Q: What does DFT-r2SCAN give for the manganese copper antimonide Mn₂Cu₃Sb₄ in P6₃/mmc, #194?
A: The plasma frequency is 3.96 eV, the rms Fermi velocity is 6.52 ×10⁵ m/s, the resistivity times mean free path is 21.9 ×10⁻¹⁶ Ω m², the lowest plasma frequency is 3.82 eV, the highest plasma frequency is 4.24 eV and the resistivity times mean free path along best axis is 18.3 ×10⁻¹⁶ Ω m².